Calculated properties

| crystal | symmetry | case | method | result |
|---|---|---|---|---|
| IrCuAl4 | I422 | neutral Cu vacancy, 24-site supercell | DFT-r2SCAN | density of states within about 0.4 eV of the Fermi level 0.382 states/eV per atom |
| SbPO4(010) surface | P21/m | 7.3 Å thick film | DFT-PBEsol | surface energy 0.16 J/m2 |
| Al3PAs2 | I-4m2 | - | PET-OMAD-S (machine-learned potential) | volume 22.0 Å³/atom |
| TiNbO4 | Cmmm | (010) surface, 10.1 Å film | DFT-PBEsol | surface energy 0.63 J/m2 |